First-principles data

Compound; Space group; Theory; Remark; Energy of mixing from AgZnInTe3 and AgZnInSe3 in the Cm structure [meV/atom]
Ag2Zn2In2TeSe5; P1; DFT-LDA; doubtful: it includes the strain energy of another functional's geometry; 5.137